DFT results

At the LAK on r2SCAN geometries level, Ce-doped Zn2SnO4 (P4122) with 3.12% of the Zn sites substituted (7.7×10²⁰ cm⁻³) (ordered array of neutral impurities, 4 nearest-neighbor O, pure host's r2SCAN lattice, spin-orbit coupling neglected) (remark: not checked against measurements; the relaxation didn't fully converge) shows a fraction of the conduction band edge state on cerium of 0.6 % and a conduction band edge spin splitting (minority minus majority) of 0.005 eV.

According to r²SCAN, MgZnO2 (Pmc21) with 12.5% of the Zn sites occupied by Ce (2.6×10²¹ cm⁻³) (non-SOC calculation, ordered alloy host at its undoped r2SCAN lattice constants, periodic neutral impurity array) (remark: not checked against measurements; dopant states pin the Fermi level, so the carrier count is an estimate) has a fraction of the conduction band edge state on cerium of 6.9 % and a conduction band edge spin splitting (minority minus majority) of 0.063 eV.